Simulation summary

Q: What does r²SCAN on r²SCAN+rVV10 geometries give for a surface Al atom (bonded to 3 O, and to F of the adsorbate; 0.3 Å above the adsorbate-free surface's top heavy atom) beside intact adsorbed ClF3 on bare α-Al2O3(0001) (coverage 0.73 per nm²) (remark: at best metastable, as a reacted form is lower)?
A: The ground-state Bader charge of Al is 2.48 e and the atoms-in-molecules (AIM) charge on Al with the core vacancy present and its charge counted is 2.99 e.